DFT results

An ultrathin sheet of WMoTe2Se2 was studied in rev-vdW-DF2 (remark: doubtful: it includes the strain energy of another functional's geometry), where its mixing energy relative to isostructural WMoSe4 and WMoTe4 sheets equals 8.295 meV atom⁻¹.